[PBEsol] wurtzite Al0.75Sc0.25N with O on 6.25% of the anion sites and compensating vacancies on 2.08% of the cation sites, (0001) film at +1% biaxial strain, one quasi-random Al35Sc12N45O3 cell (remark: the same calculation in r2SCAN+rVV10 missed its lab check): electromechanical coupling kt² = 20.4 %
[HSE06] w-AlN:(Be,O) with Be substituting 4.17% of cations and O substituting 4.17% of anions, fully relaxed Al46Be2N46O2 supercell, one special quasi-random structure (remark: the same calculation in r2SCAN+rVV10 missed its lab check): electromechanical coupling kt² = 7.4 %
[HSE06] wurtzite GaN co-doped with Ca (8.33% of cation sites) and Sn (8.33% of cation sites), fully relaxed Ga40Ca4Sn4N48 supercell, one special quasi-random structure (remark: not checked against measurements): electromechanical coupling kt² = 3.1 %
[r2SCAN] wurtzite ZnO co-doped with Na (8.33% of cation sites) and In (8.33% of cation sites), fully relaxed Zn40Na4In4O48 supercell, one special quasi-random structure (remark: not checked against measurements): electromechanical coupling kt² = 10.5 %
[r2SCAN+rVV10] wurtzite Zn0.67Mg0.33O with uncompensated vacancies on 6.25% of the O sites, stress-free, one quasi-random Zn32Mg16O45 cell (remark: not checked against measurements): electromechanical coupling kt² = 11.5 %
[r2SCAN+rVV10] wurtzite Ga0.75Sc0.25N containing 8.33 at.% yttrium relative to total cations, fully relaxed Ga32Sc12Y4N48 supercell, one special quasi-random structure (remark: not checked against measurements): electromechanical coupling kt² = 11.9 %
[r2SCAN+rVV10] wurtzite AlN containing 33.3 at.% lanthanum relative to total cations, (0001) film, 0% biaxial strain, one Al32La16N48 SQS (remark: this method missed its lab check): electromechanical coupling kt² = 3.4 %
[PBEsol] wurtzite AlN with Sc on 27.1% of the cation sites, (0001) film at +1% biaxial strain, one quasi-random Al35Sc13N48 cell (remark: the same calculation in r2SCAN+rVV10 missed its lab check): electromechanical coupling kt² = 24.6 %